First-principles data

With DD-RSH-CAM, we obtain for B replacing Zn in sphalerite (ZnS) a closest boron–sulfur distance, charge state +1 of 1.98 Å, an off-center displacement of B (charge state +1) of 0.01 Å, a closest boron–sulfur distance, charge state 0 of 1.88 Å, an off-center displacement of B (charge state 0) of 0.75 Å, a closest boron–sulfur distance, charge state -1 of 1.89 Å and an off-center displacement of B (charge state -1) of 1.14 Å.